First-principles data

crystal & symmetry & case & functional & surface energy σ [J/m^2] \\
\hline
YbB6 & Pm-3m & (100) surface, ending in half a plane of Yb over B & r²SCAN & 2.61 \\
ScPtAl & Pnma & (001) surface, ending in Sc over Pt & r²SCAN & 1.72 \\
orthorhombic Ag₃AsS₄ (silver thioarsenate) & Pmn2₁ & (110) surface plane, outermost layer Ag, subsurface S & r²SCAN & 0.19 \\
MnCo2Ga3 & P4/mmm & (100) surface, ending in half a plane of MnCo2 over 3 Ga & r²SCAN & 1.79 \\